Calculated properties

1. monoclinic Ti3CTe3 (space group P2_1/m, #11): r²SCAN formation energy per atom -0.81 eV per atom
2. rhombohedral PuHIBr (space group R3m, #160): r2SCAN+rVV10 formation energy per atom -1.38 eV per atom
3. monoclinic La6AlTe5 (space group C2/m, #12): r2SCAN+rVV10 formation energy per atom -1.61 eV per atom
4. hexagonal YHg2 (space group P6/mmm, #191): r²SCAN formation energy per atom -0.49 eV per atom
5. cubic ScCoBi (space group F-43m, #216): r²SCAN formation energy per atom -0.34 eV per atom
6. orthorhombic Fr2AgAs (space group Cmcm, #63): r2SCAN+rVV10 formation energy per atom -0.43 eV per atom
7. monoclinic Rb2PbZrSe4 (space group P2/m, #10): r2SCAN+rVV10 formation energy per atom -1.34 eV per atom
8. Rb2Ag2PaSe4 (space group C2/m): r2SCAN+rVV10 formation energy per atom -1.19 eV per atom
9. monoclinic Ba2Ga3Si2 (space group C2/m, #12): r²SCAN formation energy per atom -0.41 eV per atom
10. rhombohedral Na3PmCl6 (space group R3, #146): r2SCAN+rVV10 formation energy per atom -2.35 eV per atom
11. tetragonal La4SnS3 (space group I4/mmm, #139): r2SCAN+rVV10 formation energy per atom -2.04 eV per atom
12. monoclinic Na3Np2PuSe6 (space group C2/m, #12): r2SCAN+rVV10 formation energy per atom -1.75 eV per atom
13. cubic quadruple perovskite CaMn7O12: r2SCAN+U formation energy per atom -2.16 eV per atom
14. monoclinic NaLiTlBr3 (space group P2_1/m, #11): r2SCAN+rVV10 formation energy per atom -1.46 eV per atom
15. orthorhombic MgRh3Sn2 (space group Cmmm, #65): r²SCAN formation energy per atom -0.54 eV per atom
16. orthorhombic Y2OTe2 (space group Ibam, #72): r2SCAN+rVV10 formation energy per atom -2.39 eV per atom
17. monoclinic Mn5CrO12 (space group C2/m, #12): r2SCAN+U+rVV10 formation energy per atom -1.78 eV per atom
18. rhombohedral Sc4NiCu2Al (space group R-3m, #166): r²SCAN formation energy per atom -0.37 eV per atom
19. rhombohedral Na4Y3InSe8 (space group R-3m, #166): r2SCAN+rVV10 formation energy per atom -1.73 eV per atom
20. TlAsF4 (space group C2): r²SCAN formation energy per atom -2.16 eV per atom
21. BaMgRhSi (space group P4/nmm): r²SCAN formation energy per atom -0.56 eV per atom
22. monoclinic Pr4Mg7Ge6 (space group C2/m, #12): r²SCAN formation energy per atom -0.64 eV per atom
23. orthorhombic SmLuS3 (space group Cmcm, #63): r²SCAN formation energy per atom -2.38 eV per atom
24. La2Pd3Zn4Sn (space group P-4m2): r²SCAN formation energy per atom -0.64 eV per atom